{"compound": "Cs3Mg2Cl7", "space_group": "I4/mmm", "method": "r²SCAN with spin–orbit coupling", "valence spin splitting [meV]": 0.00, "valence spin splitting coefficient α [eV Å]": 0.00, "conduction spin splitting [meV]": 0.00, "conduction spin splitting coefficient α [eV Å]": 0.00}
{"compound": "δ′-LiAl3", "space_group": "Pm-3m", "method": "r2SCAN", "interband ε2 (3 eV)": 13, "interband ε2 (5 eV)": 2.1}
{"compound": "AgAuIn2Se4", "space_group": "I-42m", "method": "r²SCAN+rVV10", "reflectance (450 nm) [%]": 25, "reflectance (550 nm) [%]": 25, "reflectance (633 nm) [%]": 27, "reflectance (650 nm) [%]": 27}
{"compound": "Cs3TlV2O8", "space_group": "P-3m1", "method": "r2SCAN", "nearest neighbours (V–O) [Å]": 1.66, "nearest neighbours (Tl–O) [Å]": 2.26, "nearest neighbours (Cs–O) [Å]": 2.93}